{"formula": "LiAgGeS3", "sg": "P21", "xc": "DFT (PBE)", "a-axis lattice constant [Å]": 6.830, "length of lattice vector b [Å]": 6.372, "length of lattice vector c [Å]": 6.909, "crystal density [g/cm^3]": 3.591, "mean nearest-neighbor separation [Å]": 2.306, "β (conventional cell) [°]": 119.3}
{"formula": "V12Co8In3C6", "sg": "Fm-3m", "xc": "DFT (PBE)", "a-axis lattice constant [Å]": 10.90}
{"formula": "PbHgTe2", "sg": "R-3m", "case": "at 2 gigapascals", "xc": "DFT (r2SCAN)", "a-axis lattice constant [Å]": 4.424, "length of lattice vector c [Å]": 21.38, "crystal density [g/cm^3]": 9.113, "mean nearest-neighbor separation [Å]": 3.085, "minimum distance from Te to its nearest neighbors [Å]": 3.054, "longest Te–X distance (X = first-shell neighbor) [Å]": 3.177}
{"formula": "ordered CsGeCl1.5Br1.5", "sg": "P-4m2", "case": "at 2 gigapascals", "xc": "DFT (PBE)", "a-axis lattice constant [Å]": 5.367, "length of lattice vector c [Å]": 10.70, "crystal density [g/cm^3]": 4.079, "mean nearest-neighbor separation [Å]": 2.881, "minimum distance from Cs to its nearest neighbors [Å]": 3.735, "longest Cs–X distance (X = first-shell neighbor) [Å]": 3.844}